Calculated properties

DD-RSH-CAM predicts that W on La's site in rhombohedral LaAlO3 (R-3c) has a zero phonon line (hole capture at charge 0) of 4.48 eV, a relaxation energy (hole capture at charge 0) of 2.13 eV, a mean phonon energy (hole capture at charge 0) of 45 meV, a lower bound on the Huang Rhys factor (hole capture at charge 0) of 46.8, a classical barrier to nonradiative capture (hole capture at charge 0) of 0.65 eV and an emission peak if radiative (hole capture at charge 0) of 2.35 eV.
ωB97X-D3(BJ) gives the homogeneous gas-phase protolytic reaction between Nb(CH3)3Cl2 and HCOOH producing Nb(HCOO)(CH3)2Cl2 and CH4 an activation entropy at 298 K and 1 bar (from separated reactants, singlet path) of -199.9 J/(mol K) and a zero-point contribution to the activation enthalpy (from separated reactants, singlet path) of 1.5 kJ/mol.
HSE06 predicts that Ca on Al's site next to Ge on Al's site in alpha-Al2O3 (R-3c) (charge +2, spin 1, about C1 symmetry, nucleus: Al with 6 O at 1.80 to 2.15 Å, 5.86 Å from the atom with the most spin) (remark: the isotropic part lacks core polarization) has an isotropic ²⁷Al hyperfine coupling a of -12.3 MHz and an axial ²⁷Al hyperfine coupling b (A∥ = a + 2b) of 0.28 MHz.
DLPNO-CCSD(T)/CBS//B3LYP-D4 plus ωB97M-V/SMD solvation gives the aqueous Si-Si cleavage reaction between HF and the SiH(SiH3)2-SiH3 cluster model of silicon (microsolvated by 4 extra waters, 1 mol/L etchant, associative route) (remark: this method missed its lab check; the change with temperature is unreliable) a log10 of the Eyring rate per bond in s⁻¹ (80 °C, 1 mol/L of etchant) of -8.6.
r2SCAN+rVV10 predicts that Ru replacing Sc at the coincidence-site interface joining the (111) face of Al3Sc to a graphene bilayer (one solute atom per 0.87 nm², matched at 3:16 surface cells, rotated by 30°, graphene strained by 1.8% and 1.8%) (remark: not checked against measurements; an idealized interface, with no sites tried inside the graphene) has a segregation energy from a substitutional site in bulk Al3Sc (negative if bound) (most stable site) of -1.18 eV.
harmonic transition-state theory on r2SCAN+rVV10//rev-vdW-DF2 predicts that the reaction cyclo[CCCHCHCHCH]* → cyclo[CCCCHCHCH]* + H* on Si/Ti-terminated Ti5Si3(0001) (remark: the same calculation in rev-vdW-DF2 missed its lab check on barriers; run without spin, with rev-vdW-DF2's change with spin added; the program warned about an electronic state) has a log10 of the forward rate constant in s⁻¹ (200 °C) of 0.0, a log10 of the forward rate constant in s⁻¹ (300 °C) of 2.2, a log10 of the forward rate constant in s⁻¹ (400 °C) of 3.7 and a log10 of the backward rate constant in s⁻¹ (300 °C, per site at unit coverages) of -5.5.
r2SCAN+rVV10 predicts that a zero-bias MIM junction of FE Hf0.5Zr0.5O2(001) (Pca2_1) with W(110) on both sides (8 cation planes thick, ordered alloy, bcc W strained to fit the film, abrupt single-domain model, polarization counted from cubic fluorite, with Mo in place of the metal of the electrode's first plane at its top interface, polarized toward the top interface, planes counted from the interface that the polarization points away from) (remark: not checked against measurements) has an out-of-plane polar cation-anion offset in cation plane 2 of 0.28 Å, an out-of-plane polar cation-anion offset in cation plane 3 of 0.29 Å, an out-of-plane polar cation-anion offset in cation plane 4 of 0.29 Å, an out-of-plane polar cation-anion offset in cation plane 5 of 0.30 Å, an out-of-plane polar cation-anion offset in cation plane 6 of 0.30 Å and an out-of-plane polar cation-anion offset in cation plane 7 of 0.30 Å.
rev-vdW-DF2 predicts that the band of the Si-H stretch of SiH bonded to two N and O (one mode per cell) at the reacting site after the step Hf-O-H* + SiH(NMe2)3 → Hf-O-SiH(NMe2)2* + HNMe2 (earlier: HfCl4 binds at O-H and loses Cl as HCl, then H2O replaces the grafted group's Cl with OH, releasing HCl (three times)) on α-cristobalite SiO2(101) slab bearing 4.9 single silanols (≡Si-OH) per square nanometer of surface (1.6 nm² per periodic cell) (remark: not checked against measurements; the product may have lower forms) has an infrared intensity (per cell, field normal to the surface) of 50 km/mol.